First-principles data

LDA gives chalcopyrite MgSnSb<sub>2</sub> an electron effective mass of 0.04 m_e. LDA gives HfSi<sub>3</sub>C<sub>4</sub> [P-4m2] an electron effective mass of 0.38 m_e. LDA gives BeCd<sub>2</sub>ZnTe<sub>4</sub> [R3m] an electron effective mass of 0.08 m_e. OFR2 predicts that ZnCdI4 [P2221] has an electron effective mass of 0.39 m_e. HSE06 gives CdZn<sub>4</sub>S<sub>4</sub>Te [R3m] an electron effective mass of 0.18 m_e. TASK gives CsTiO<sub>6</sub>Br [P312] an electron effective mass of 0.96 m_e. PBEsol+U gives BaMnWO<sub>6</sub> [P312] (remark: doubtful) an electron effective mass of 2.98 m_e. PBEsol gives BiSbO<sub>3</sub> [Pna2<sub>1</sub>] an electron effective mass of 0.50 m_e. PBEsol gives BaSrMo<sub>2</sub>O<sub>8</sub> [Pm] (remark: doubtful) an electron effective mass of 5.21 m_e. HSE06 gives SnHfO<sub>3</sub> [R-3c] an electron effective mass of 0.39 m_e. PBEsol predicts that Al<sub>3</sub>P<sub>2</sub>As [C2/m] (remark: doubtful) has an electron effective mass of 0.19 m_e. r²SCAN gives Ca<sub>2</sub>AuO<sub>2</sub>Br [R-3m] an electron effective mass of 0.56 m_e.